Simulation summary

crystal  system  functional  remark  transition level above valence band of Si (+1/0) [eV]
Si(001) surface covered with SiO2  Si dangling bond (backed by three Si, a centre of the Pb family) near the interface, located in Si, interface 1 at a distance of 1.0 Å  TASK  one site in one model; one charge is only metastable; the same calculation in HSE06 failed its lab check  -0.44